We ran TASK on a near-interface V_In at the cation-terminated In0.5Ga0.5As(001)/Al2O3 interface (9.3 Å into the In0.5Ga0.5As from interface 2, the lower cation-terminated (001) face of In0.5Ga0.5As against Al2O3, at a site bonded to 4 As) (remark: one site in one model; the defect moves or rebonds away from this site; the same calculation in HSE06 missed its lab check) and found that its thermodynamic charge-state transition energy (+1/-2) from the valence band top of In0.5Ga0.5As is 0.22 eV.